Computed values

1. RbAgAlF₆ (space group C2): PET-MAD-S 1.6 (machine-learned potential) bulk modulus 33 GPa